Calculated properties

rev-vdW-DF2 gives the band of the O-H stretch of hydrogen-bonded OH bonded to Si (one mode per cell) at the reacting site before the step O-MoCl4* + BEt3 → O-MoEtCl3* + BEt2Cl (earlier: MoCl5 binds at O-H and loses Cl as HCl) on (101) surface of α-cristobalite SiO2 with 4.9 Q³ silanols/nm² (slab model with a cell area of 1.6 nm²) (remark: such values missed their lab check in r2SCAN+rVV10) a harmonic wavenumber of 3483 cm-1.